Computed values

According to r2SCAN+U, NaCo(CO3)2 (R-3) has an electron density of states mass of 24 m_e, an effective density of conduction states at 300 K of 2.9e+21 per cm³, a distance to the next conduction band of 0.00 eV, a distance to the conduction bottom of the other spin of 0.00 eV, a hole mass of 5.6 m_e and a hole density of states mass of 9.5 m_e.
According to r²SCAN, KHfO5As (C2/c) has an electron density of states mass of 0.53 m_e, an effective density of conduction states at 300 K of 9.7e+18 per cm³, a distance to the next conduction band of 1.32 eV, a hole mass of 0.84 m_e, a hole density of states mass of 8.5 m_e and an effective density of valence states at 300 K of 6.2e+20 per cm³.
At the r²SCAN level, ThAl2Ba3O8 (P-3m1) shows an electron density of states mass of 0.50 m_e, an effective density of conduction states at 300 K of 8.8e+18 per cm³, a distance to the next conduction band of 0.17 eV, a hole mass of 5.5 m_e, a hole density of states mass of 8.0 m_e and an effective density of valence states at 300 K of 5.7e+20 per cm³.
At the r2SCAN+rVV10 level, NaCaNpCl6 (P-31c) shows an electron density of states mass of 32 m_e, an effective density of conduction states at 300 K of 4.6e+21 per cm³, a distance to the next conduction band of its spin of 0.00 eV, a distance to the conduction bottom of the other spin of 0.83 eV, a hole density of states mass of 23 m_e and an effective density of valence states at 300 K of 2.9e+21 per cm³.
According to r2SCAN+U+rVV10, MnPbSr2Br8 (P2/m) has an electron density of states mass of 2.5 m_e, an effective density of conduction states at 300 K of 1e+20 per cm³, a distance to the next conduction band of its spin of 0.27 eV, a hole mass of 1.2 m_e, a hole density of states mass of 1.3 m_e and an effective density of valence states at 300 K of 3.5e+19 per cm³.
At the r2SCAN+rVV10 level, TcCuKCl6 (P-31c) shows an electron density of states mass of 8.1 m_e, an effective density of conduction states at 300 K of 5.8e+20 per cm³, a distance to the next conduction band of its spin of 0.00 eV, a hole mass of 32 m_e, a hole density of states mass of 14 m_e and an effective density of valence states at 300 K of 1.4e+21 per cm³.
At the r²SCAN level, TcYCa2O6 (P2_1/c) shows an electron density of states mass of 5.5 m_e, an effective density of conduction states at 300 K of 3.3e+20 per cm³, a distance to the next conduction band of its spin of 0.00 eV, a distance to the conduction bottom of the other spin of 0.77 eV, a hole mass of 4.2 m_e and a hole density of states mass of 4.0 m_e.
At the r²SCAN level, Cs2N2O5 (Ima2) shows an electron density of states mass of 11 m_e, an effective density of conduction states at 300 K of 9.3e+20 per cm³, a distance to the next conduction band of 0.00 eV, a hole mass of 19 m_e, a hole density of states mass of 15 m_e and an effective density of valence states at 300 K of 1.5e+21 per cm³.